Simulation summary

## 1:2 ordered perovskite barium magnesium tantalum oxide
LDA results
calculated band-gap energy: 3.26 eV

## AuPd2NiSn2 in P3m1, #156
PBEsol results
calculated band-gap energy: 0.00 eV

## Ba3Li3CdAu4 in Cm, #8, at the lattice parameters of Ba3Mg3CdAu4
r2SCAN results
calculated band-gap energy: 0.00 eV

## Bi2Ga2Se3Te3 in R3m, on the lattice of Bi2Sb2Se3Te3
rev-vdW-DF2 results
remark: doubtful: the gap is so narrow that the bands may be crossed or inverted
calculated band-gap energy: 0.08 eV